DFT results

We ran DFT-HSE06 on neutral antisite niobium on the ruthenium sublattice in Nb6RuIn (space group Pm-3) (32-atom host supercell) and found that its mean density of states in a window of roughly ±0.4 eV centred on E_F is 0.552 states/eV per atom.
When a neutral missing palladium atom (site 5 of 5) in Y3Pd12Bi (space group P4/mmm) (32-atom host supercell) is calculated with DFT-PBEsol, the mean density of states in a window of roughly ±0.4 eV centred on E_F is 0.456 states/eV per atom.
When a neutral P-on-B antisite in InBPAs (space group Pmm2) (32-atom cell) is calculated with DFT-r2SCAN, the mean density of states in a window of roughly ±0.4 eV centred on E_F is 0.117 states/eV per atom.
When a neutral missing ruthenium atom (next to 3 Pt and 9 Ru) in Ru5Pt (space group P-62m) (36-atom host supercell) is calculated with DFT-PBEsol, the mean density of states in a window of roughly ±0.4 eV centred on E_F is 0.942 states/eV per atom.
We ran DFT-r2SCAN on ZrV2SnSe8 (space group C2) and found that its mean density of states in a window of roughly ±0.4 eV centred on E_F is 0.423 states/eV per atom, its spin polarisation in the vicinity of the Fermi level is 64.13 % and its largest local magnetic moment (spin contribution) is 1.456 μ_B.
When cadmium incorporated on the copper sublattice (next to 8 Au and 4 Zn) in Au4Cu3Zn (space group C2/m) (1 of 12 replaced) is calculated with optB88-vdW, the mean density of states in a window of roughly ±0.4 eV centred on E_F is 0.289 states/eV per atom.
We ran HSE06+D3(BJ) on bromine incorporated on the selenium sublattice (6-fold site) in Sb10Se3 (space group R-3m) (1 of 12 replaced) and found that its mean density of states in a window of roughly ±0.4 eV centred on E_F is 0.158 states/eV per atom.
When neutral antisite ruthenium on the titanium sublattice (site 1 of 3) in Ti6RuAlC4 (space group P-6m2) (48-atom host supercell) is calculated with r2SCAN+rVV10, the mean density of states in a window of roughly ±0.4 eV centred on E_F is 0.385 states/eV per atom.